Computed values

Calculations on antimony-site tin (site 3 of 3) in Ga₇As₂Sb₅ (I-4m2) (1 in 10) with r2SCAN yield a theoretical HOMO-LUMO gap of 0.000 eV.

Calculations on the neutral antimony self-interstitial in IrBaSbO₆ (P312) (27-atom cell) with mBEEF yield a net magnetic moment of the simulation cell (spin only) of 0.997 μB and a maximum atom-resolved spin moment of 0.348 μB.

With r2SCAN, we obtain for nickel monoboride (I4₁/amd) a ΔHf of -0.23 eV per atom. As measured, NiB (orthorhombic, Cmcm) has a formation enthalpy of -46.4 kJ/mol (298 K).

With PBEsol, we obtain for lanthanum-site potassium in Ru₂La₃ (R-3c) (1 in 18) a mean density of states in a window of roughly ±0.4 eV centred on EF of 0.670 states/eV per atom.

Calculations on a neutral P-on-Ga antisite (site 2 of 4) in Ga4Al4P5As3 (Pmm2) (32-atom cell) with r2SCANh yield a theoretical HOMO-LUMO gap of 0.000 eV and a maximum atom-resolved spin moment of 0.000 μB.

Calculations on AgC2S2O6F6 (P-1) with HSE03 yield a mean density of states in a window of roughly ±0.4 eV centred on EF of 0.108 states/eV per atom.

With r2SCAN, we obtain for a neutral hydrogen interstitial defect in Ir₆WTa (P-6m2) (24-atom cell, from the pure elements) an E_f of 0.93 eV.

With LDA, we obtain for ordered Rb₀.₅K₀.₅Cl (110) (Fm-3m) (10.8 Å film) an electron affinity χ of 1.70 eV.

Calculations on Ir₅WTi₆ (010) (Cmmm) (6.4 Å film) with r2SCAN yield a surface energy of 2.19 J m⁻².

With r2SCAN, we obtain for vanadium-site bismuth in VMgO₃ (Cmcm) (1 in 8) a lattice parameter a of 5.228 Å, a lattice constant b of 10.13 Å, a cell parameter along the c axis of 5.226 Å, an average distance from the dopant site to its nearest neighbor of 2.090 Å and a per-atom volume change ΔV/V0 of -0.827 %.

Calculations on ZnAu₂At₄ (101) (I-42m) (17.1 Å film) with HSE06 yield a theoretical energy band gap of 1.58 eV.

With BEEF-vdW, we obtain for Al substituting for Ga in FeCo2Ga (Fm-3m) (1 in 8) a mean density of states in a window of roughly ±0.4 eV centred on EF of 0.419 states/eV per atom, a spin polarisation of the electronic states near the Fermi level of -0.40 %, a net magnetic moment of the simulation cell (spin only) of 40.14 μB and a maximum atom-resolved spin moment of 2.767 μB.